Relaxed structures from a DFT study of the aqueous cleavage of the Si-O bond of Si(OH)F2-OSi(OH)3 (a cluster model of SiO2) by HO2⁻ (keeping its O-O bond); 3 further explicit waters

They can include metastable forms and fragments. Learned potentials proposed many of the starting structures.

The reactants' complex (2 F, 11 H, 10 O and 2 Si atoms, charge -1, singlet), relaxed in B3LYP-D4 in a continuum of water:
25
pbc="F F F"
O 0.06 -1.79 3.518
Si -0.128 -1.101 2.046
O -1.704 -0.716 1.883
O 0.385 -2.2 0.966
O 0.794 0.249 1.93
Si 1.271 1.502 1.018
O 0.349 1.893 -0.184
F 1.514 2.712 2.061
F 2.787 1.158 0.557
O 0.732 1.356 -2.694
O 0.665 -0.082 -2.782
O 2.118 -1.419 -0.897
O -2.105 0.992 -0.159
O -1.949 -0.489 -2.434
H -0.382 -1.378 4.276
H -1.949 -0.09 1.15
H 1.044 -1.917 0.27
H 0.625 1.541 -1.702
H -0.315 -0.276 -2.688
H 2.766 -0.798 -0.528
H 1.62 -0.899 -1.576
H -2.753 1.706 -0.053
H -1.195 1.428 -0.173
H -2.106 0.027 -1.602
H -2.144 -1.41 -2.204

The products' complex (2 F, 11 H, 10 O and 2 Si atoms, charge -1, singlet), relaxed in B3LYP-D4 in a continuum of water:
25
pbc="F F F"
O -1.943 -0.83 -1.115
Si -0.626 -0.549 -2.043
O -0.796 -1.324 -3.475
O 0.701 -1.2 -1.334
O -0.428 1.035 -2.38
Si -0.166 0.006 2.214
O 0.927 1.01 1.471
F -0.814 1.321 3.067
F 0.212 -0.729 3.63
O 0.542 -1.372 1.287
O -0.083 -2.643 1.581
O -1.663 -0.356 1.538
O 2.782 0.413 -0.451
O -0.255 2.746 -0.306
H -0.964 -2.55 1.173
H -1.299 -0.888 -4.179
H 0.645 -1.339 -0.344
H 0.197 2.211 0.39
H -0.368 1.685 -1.628
H -2.395 0.192 1.855
H 3.528 -0.158 -0.213
H -1.88 -0.661 -0.141
H 1.621 0.659 0.861
H 0.345 3.485 -0.488
H 2.18 -0.163 -0.972

An intermediate (2 F, 11 H, 10 O and 2 Si atoms, charge -1, singlet), relaxed in B3LYP-D4 in a continuum of water:
25
pbc="F F F"
O -0.848 1.767 0.329
Si -0.09 0.788 1.401
O 1.34 1.443 1.9
O -1.063 0.593 2.691
O 0.326 -0.619 0.725
Si 0.139 -1.582 -0.611
O 0.49 -3.203 -0.471
F -1.545 -1.909 -0.205
F 1.757 -1.308 -1.112
O 0.818 2.272 -1.815
O 0.672 1.437 -2.98
O -0.378 -0.848 -2.035
O -2.918 -1.26 2.047
O 2.885 1.135 -0.536
H 0.276 0.597 -2.615
H 1.331 2.325 2.3
H -1.817 -0.041 2.557
H 2.584 1.293 0.382
H -3.773 -0.889 1.778
H -1.341 -0.813 -2.124
H -2.494 -1.555 1.211
H -0.354 1.971 -0.501
H -0.266 -3.741 -0.198
H 2.604 0.215 -0.723
H 1.664 1.933 -1.398

An intermediate (2 F, 11 H, 10 O and 2 Si atoms, charge -1, singlet), relaxed in B3LYP-D4 in a continuum of water:
25
pbc="F F F"
O 1.15 -1.642 -1.924
Si -0.105 -0.866 -1.245
O -0.663 -1.682 0.088
O -1.251 -0.757 -2.397
O 0.321 0.582 -0.669
Si -0.076 1.836 0.334
O -1.721 2.104 0.539
F -0.067 3 -0.886
F 1.249 2.567 0.987
O 0.01 0.868 1.87
O -1.151 0.037 2.119
O 2.203 -0.717 2.116
O -3.074 1.134 -1.707
O 3.141 -1.902 -0.152
H 1.934 -1.777 -1.322
H -1.086 -2.546 -0.025
H -1.964 -0.087 -2.224
H -2.085 1.537 1.242
H 2.81 -1.459 0.673
H -1.035 -0.709 1.476
H 1.393 -0.151 2.027
H -3.174 1.836 -2.369
H -2.662 1.576 -0.927
H 1.972 -1.383 2.781
H 3.932 -1.402 -0.407

An intermediate (2 F, 11 H, 10 O and 2 Si atoms, charge -1, singlet), relaxed in B3LYP-D4 in a continuum of water:
25
pbc="F F F"
O 1.392 1.915 -0.404
Si 1.217 0.408 -1.015
O 2.613 -0.44 -1.041
O 0.749 0.612 -2.587
O 0.084 -0.374 -0.167
Si -0.862 -0.181 1.272
O -0.604 1.531 1.27
F -1.935 -0.079 2.574
F 0.463 -0.518 2.313
O -1.378 -1.891 1.215
O -0.683 -2.754 0.272
O -2.449 0.176 0.118
O -1.956 1.327 -2.223
O 2.808 -1.581 1.415
H -0.178 -2.088 -0.254
H 2.821 -0.888 -0.179
H 0.839 -0.138 -3.194
H 1.981 -1.225 1.808
H -2.248 0.627 -0.757
H -2.902 -0.655 -0.1
H -1.033 1.13 -2.496
H 0.715 2.051 0.313
H -0.969 1.983 2.042
H 3.521 -1.243 1.978
H -2.003 2.294 -2.172

An intermediate (2 F, 11 H, 10 O and 2 Si atoms, charge -1, singlet), relaxed in B3LYP-D4 in a continuum of water:
25
pbc="F F F"
O -0.948 -2.661 -1.161
Si -0.088 -1.352 -1.609
O -0.537 -0.852 -3.098
O 1.52 -1.542 -1.741
O -0.452 -0.16 -0.486
Si -0.37 -0.4 1.426
O 0.915 0.81 1.434
F -1.564 0.793 1.521
F -0.292 -0.584 3.109
O 0.839 -1.705 1.08
O 2.217 -1.282 0.852
O -1.548 -1.676 1.233
O -1.065 2.142 -1.393
O 1.174 2.959 -0.175
H 2.138 -0.311 1.056
H -1.477 -0.882 -3.33
H 2.002 -1.487 -0.877
H 1.103 2.182 0.443
H -0.757 0.763 -0.831
H -1.601 -2.245 2.013
H -1.859 2.516 -0.981
H -1.274 -2.54 -0.226
H 1.069 1.146 2.329
H 1.151 3.742 0.395
H -0.297 2.627 -0.985
